Simulation summary

* α-cristobalite SiO2(101) slab terminated by 4.9 single Si–OH groups per nm² of surface, etch step (*O)3Ge(OH) + HCl(g) → (*O)3GeCl + H2O(g) (HCl replacing OH; Ge in place of the reacting Si atom), cell area 1.63 nm²: r2SCAN+rVV10 vacuum-aligned HOMO level of the starting slab -8.34 eV, energy of the lowest unoccupied state of the initial slab, referenced to vacuum -1.97 eV, E_HOMO of the reacted slab (E_vac = 0, any gas product removed) -8.07 eV, vacuum-aligned lowest unoccupied level of the product slab, free of gaseous products -1.94 eV